First-principles data

Calculations on N at the O position (NO) in wurtzite ZnO (charge -1, no free-carrier scattering, averaged over directions) with PBEsol (partly with r2SCAN force constants) + T-matrix and Boltzmann transport (remark: the same calculation in r2SCAN missed its lab check on dopants that give free carriers; the defect's scattering is probably a little low) yield a lattice thermal conductivity at 300 K (1e17 defects/cm³) of 46.4 W/(m K), a lattice thermal conductivity at 300 K (1e18 defects/cm³) of 46.4 W/(m K), a lattice thermal conductivity at 300 K (1e19 defects/cm³) of 46.1 W/(m K), a lattice thermal conductivity at 300 K (1e20 defects/cm³) of 43.9 W/(m K) and a lattice thermal conductivity at 300 K (1e21 defects/cm³) of 32.6 W/(m K).
Calculations on the dissociative attachment process e + InH2Cl → H + InHCl⁻ in the gas phase with CCSD(T)//ωB97X-D3(BJ) (remark: not checked against measurements) yield a thermochemical threshold energy at 0 K of 0.70 eV.
With PBEsol on r2SCAN geometries, we obtain for Fe at the Al position (FeAl) in NiAl (space group Pm-3m, cubic) (remark: not checked against measurements) a solution energy (against bulk Fe and bulk Al) of 1.54 eV.
Calculations on an O atom (of a hydroxyl; neighbours In at 2.24 Å (which has 5 O), In at 2.29 Å (6 O), In at 2.34 Å (6 O); H at 0.974 Å; 0.97 Å from the defect) at interstitial H (charge +1; as a hydroxyl; nearest metals In at 2.6 Å, In at 2.7 Å, In at 2.8 Å, Ga at 3.0 Å and In at 3.2 Å) in amorphous In-Ga-Zn-O (In:Ga:Zn = 10:1:1) with r2SCAN ΔSCF (remark: a learned potential made the glass; without the cell's charged background, about 0.2 eV higher per unit of positive charge) yield a core-level O 1s binding-energy shift (relative to its element's mean in the defect-free film) of 2.32 eV.
With r2SCAN with HSE06 band edges, we obtain for Sc at the La position (ScLa) in hexagonal La2O3 (space group P-3m1, trigonal) (with the pure elements as reservoirs) (remark: not checked against measurements) a formation energy with Fermi level in mid gap of 0.39 eV and a most stable charge with Fermi level in mid gap of 0.00 e.
Calculations on a freestanding Hf0.5Zr0.5O2 membrane with (010) faces and 6 cation layers, derived from the polar oIII polymorph (Pca2_1) (polar axis c, Hf and Zr in alternate planes, with 1 × (O added as a peroxide) on each face per 27 Å² cell) with HSE06 on r2SCAN+rVV10 geometries (remark: not checked against measurements; the k-mesh can miss a band edge) yield an electron affinity (from the bulk band edge, face with the higher vacuum level) of 2.82 eV and an electron affinity (from the bulk band edge, face with the lower vacuum level) of 2.71 eV.
With RPBE ΔSCF on r2SCAN+rVV10 geometries, we obtain for an O atom (bonded to S, and to Al of the surface) of intact adsorbed SO2 on clean RuAl(110) (coverage 1.00 per nm²) (remark: not checked against measurements) a core-level O 1s binding-energy shift (relative to O bonded to S in gaseous SO2, after adding the adsorbate-free surface's work function) of -4.96 eV.
With r²SCAN, we obtain for a Zn atom (bonded to 4 O; 3.80 Å from the defect) at interstitial H (charge +1; as a hydroxyl; nearest metals Zn at 2.2 Å, Ga at 2.3 Å, In at 2.4 Å, In at 2.6 Å and Zn at 2.7 Å) in am-InGaZnO4 (remark: such values missed their lab check; a learned potential made the glass) a quadrupole coupling C_Q of ⁶⁷Zn of -20.1 MHz and a field-gradient asymmetry η of 0.84.
Calculations on the gas-phase dissociative ionization e⁻ + P(iPr)Cl2 → P(iPr)Cl⁺ + Cl + 2 e⁻ with B2GP-PLYP-D3(BJ)//ωB97X-D3(BJ) (remark: not checked against measurements) yield a thermochemical threshold energy at 0 K of 11.31 eV.
With PW6B95-D3(BJ)//ωB97X-D3(BJ), we obtain for the bimolecular gas-phase abstraction step H + WF5 → WF4 + HF (remark: the same calculation in ωB97M-V missed its lab check on activation energies; spin-contaminated; strong spin-orbit coupling is left out) an activation enthalpy at 298 K (from separated reactants, singlet path) of 47.7 kJ/mol.
With r2SCAN+rVV10//rev-vdW-DF2, we obtain for NH adsorbed on the Mo (110) facet (remark: the same calculation in rev-vdW-DF2 missed its lab check) a formation energy (against NH3(g) and H2(g)) of -1.52 eV.
Calculations on CF3C2H4SH adsorbed on amorphous Si3N4, surface groups: 4.3 NH2/nm² + 4.3 NH/nm² (1.16 nm² cell) with r2SCAN+rVV10 (remark: one patch of a glass that a learned potential made; the slab has a lower form) yield a change in the cell's dipole moment on adsorption (positive if its positive end points outward) of -0.26 e Å, a zero-point correction to the adsorption energy of 0.03 eV and a harmonic entropy of adsorption (250 °C, 1 bar) of -182 J/(mol K).